Formula	Symmetry	System	Theory	Remark	Result	measured
bcc elemental iron (110) surface	Im-3m	8.0 Å thick film	CHGNet 0.3.0 (machine-learned potential)	-	surface energy 1.16 J/m2	Fe (Im-3m): mean surface energy = 1.95 J/m² (in ultra high vacuum or helium)
Mg2AlIn	P2/m	Zn substituting for Al, 1 in 8	PBE	-	DOS near E_F (about ±0.4 eV) 0.365 states/eV per atom	-
B2 RhAl	Pm-3m	(110) surface, 8.5 Å film	PBEsol	doubtful: it includes the strain energy of another functional's geometry	surface energy 2.23 J/m2	-
Mo3S5Se	Cm	sheet, 1-layer-thick film	GLLB-SC	-	calculated band-gap energy 2.37 eV	-